Calculated properties

SevenNet-l3i5 (machine-learned potential) run on K4ZnNiSe4 (space group C2/m) (remark: doubtful: the cell and its end members may not have kept one structure) finished: K2NiSe2–K2ZnSe2 mixing energy (Immm endmembers as reference) = 5.984 meV/atom